Simulation summary

| formula | space group | functional | remark | formation energy [eV/atom] |
|---|---|---|---|---|
| Cu4InGaAl2S8 | Amm2 | r2SCAN | - | -0.82 |
| MnSnAgTe3 | #11 | r2SCAN | doubtful: it includes the strain energy of another functional's geometry | -0.20 |
| MgCdZn2Te4 | Pm | HSE06 | - | -0.70 |
| YRh2Bi2 | Pmmn | rev-vdW-DF2 | doubtful: it includes the strain energy of another functional's geometry | -0.37 |